Simulation summary

| Compound | Space group | Functional | Result | experiment |
|---|---|---|---|---|
| CdFeO₃ | Pnma | r2SCAN+U | magnetic moment 0.80 μB per atom | - |
| Li₈Au₂S₅ | I4/m | r2SCAN | density 4.04 g/cm³; energy above competing phases 2 meV/atom; cohesive energy 3.52 eV/atom | - |
| Li₃NbSe₄ | P-43m | r2SCAN | magnetic moment 0.00 μB per atom | - |
| Cu₃MoCl₆ | P31m | r2SCAN+rVV10 | magnetic moment 0.00 μB per atom | - |
| 12R-lead iodide | R-3m | r2SCAN+rVV10 | formation energy -0.73 eV per atom | PbI2 (P-3m1): formation enthalpy = -175 kJ/mol (298 K) |
| K3Ti2F9 | P321 | r2SCAN+U | volume 15.7 Å³ per atom | - |
| Mg₂Ir₅B₂P | P4/mbm | PBE | volume 12.9 Å³ per atom | - |
| Zr₂Pt₂InSb | I-42d | PBE | formation energy -0.95 eV per atom | - |